HSE06 on r2SCAN geometries predicts that a Ga atom (bonded to 4 O; 3.38 Å from the defect) at interstitial H (charge -1; as a hydroxyl; nearest metals Zn at 2.4 Å, Zn at 2.6 Å, In at 2.8 Å, In at 2.8 Å and In at 2.9 Å) in InGaZnO4 with an amorphous structure (remark: such values missed their lab check; a learned potential made the glass; it may ionize in a larger cell; metals trap two of the electrons, and in HSE06 such forms are almost never as stable as charge +1) has a ⁷¹Ga quadrupole coupling C_Q (eQV_zz/h) of 11.3 MHz.